Calculated properties

Calculations on vacancy-mediated migration of calcium in hexagonal tantalum nitride (TaN) (P6̄2m) (on the Ta sublattice, in a pair with one Ta vacancy) with r2SCAN meta-GGA yield a Bader charge of Ca (at the transition state) of 1.34 e, a magnetic moment of Ca (at the transition state) of 0 μB, a relaxation volume (at the transition state) of 6.3 Å³ and a shortest Ca-N distance (at the transition state) of 2.23 Å.
With DD-RSH-CAM, we obtain for the Hᵢ defect in cubic ordered In₀.₂₅Al₀.₇₅P (P4̄3m) (atomically ordered alloy) (remark: a lower state may be missing; this method missed its lab check) a transition level above valence band (+1/-1) of 1.44 eV and a transition level below conduction band (+1/-1) of 1.11 eV.
With r2SCAN+rVV10, we obtain for the etch step *AuF + *F → AuF2(g) (the Au is an adatom, and takes F from the terrace) on Au(111) + 0.9 F nm⁻² (terrace) (1.16 nm^2 surface supercell) (remark: not checked against measurements) an activation barrier of 0.30 eV and a reverse barrier (from the adsorbed products) of 0.75 eV.
Calculations on the Cr_Te defect in α-tellurium dioxide (each chemical potential set to the energy per atom of the pure element) with HSE06 hybrid DFT (remark: a hybrid suits this metal reservoir poorly; not checked against measurements) yield a formation energy with Fermi level at valence band top (charge -1) of -0.20 eV.